DFT results

According to r2SCAN, the (121) Cs5Bi2 surface (Ibam) has a surface energy of 0.14 J/m2.

At the r²SCAN, from the Fermi surface level, HgBi2 (P-3m1) shows a mean plasma frequency of 3.71 eV.

According to AMSET without the carriers' screening of phonons (r²SCAN's bands fitted to HSE06's, with spin-orbit coupling), chalcopyrite LiInSe2 (I-42d) has a share of polar phonons in the pure crystal's scattering of holes at 600 K of 95 %, a ratio of the best axis's peak power factor with holes at 600 K by AMSET to the worst axis's at that doping of 1.0, a peak power factor with holes at 600 K by AMSET along the best axis of 7.6 μW/(cm K²), a conductivity with 10¹⁹ holes per cm³ at 600 K by AMSET of 10 S/cm and a mobility with 10¹⁹ holes per cm³ at 600 K by AMSET of 6 cm²/(V s).

At the r2SCAN level, the (114) Be2PbSiAs4 surface (I-4) shows a surface energy of 0.77 J/m2.